Au4Mg2SeS7 [P1, triclinic] by PBEsol0 → energy of mixing ΔE_mix (reference states: MgAu2Se4 and MgAu2S4, both in space group I41/a) 2.749 meV/atom
Mg2Au4Se3S5 [P1] by PBEsol0 → energy of mixing ΔE_mix (reference states: MgAu2Se4 and MgAu2S4, both in space group I41/a) 4.888 meV/atom